Calculations on the (100) facet of Gd2Os [No. 62] with r2SCAN+rVV10 (remark: perhaps lowered by a distortion) yield a surface energy per unit area of 1.18 J/m^2.

Calculations on the (111) surface of La4Sn5Si2 [Pmm2] with r²SCAN yield a surface energy per unit area of 0.71 J/m^2.